DFT results

We ran DD-PBE0 on oxygen vacancy in 3:2:1 amorphous In-Ga-Zn oxide (In:Ga:Zn cation ratio) (remark: a learned potential made the glass; not checked against measurements; only 14 of 32 sites gave a value; in r2SCAN it would probably ionise first at most sites; a larger cell would probably lower r2SCAN's barrier at most sites) and found that its standard deviation over sites of the lowest single-hop barrier (charge 0, the vacancy moves) is 0.57 eV.

When an O vacancy capturing one H in amorphous In-Ga-O (In:Ga = 1:2) is calculated with hybrid DFT (HSE06) (remark: a learned potential made the glass; not checked against measurements), the standard deviation over sites of the lowest single-hop barrier (charge +1, H moves among the metals) is 0.74 eV and the standard deviation over sites of the lowest single-hop barrier (charge +1, from H on metal to a hydroxyl) is 0.23 eV.

We ran DFT (r2SCAN) on V_O containing one H in amorphous In_1Ga_1Zn_4O_x (remark: a learned potential made the glass; not checked against measurements; in r2SCAN it would probably ionise first at some sites) and found that its standard deviation over sites of the lowest single-hop barrier (charge +1, from H on metal to a hydroxyl) is 0.16 eV and its standard deviation over sites of the lowest single-hop barrier (charge +1, H moves among the metals) is 0.63 eV.

We ran hybrid DFT (HSE06) on an O vacancy in amorphous In2O3 (remark: a learned potential made the glass; not checked against measurements) and found that its standard deviation over sites of the lowest single-hop barrier (charge +2, the vacancy moves) is 0.30 eV.

When H interstitial in an amorphous In-Ga mixed oxide (In:Ga = 1:1 by moles of metal) is calculated with DFT (r2SCAN) (remark: a learned potential made the glass; not checked against measurements; in r2SCAN it would probably ionise first at some sites), the standard deviation over sites of the lowest single-hop barrier (charge -1, H moves among the metals) is 0.27 eV.

We ran HSE06 (relaxed in HSE06) on an O vacancy occupied by two H in amorphous In-Zn oxide with In:Zn = 5:1 (remark: a learned potential made the glass; not checked against measurements; a larger cell would probably lower r2SCAN's barrier at some sites) and found that its standard deviation over sites of the lowest single-hop barrier (charge 0, from two H on metals to one H on metal and a hydroxyl) is 0.23 eV.

We ran DD-PBE0 on interstitial H in a-InGaZnO₄ at a reduced density of 4.75 g/cm³ (remark: a learned potential made the glass; not checked against measurements; in r2SCAN it would probably ionise first at some sites) and found that its standard deviation over sites of the lowest single-hop barrier (charge -1, H moves among the metals) is 0.36 eV.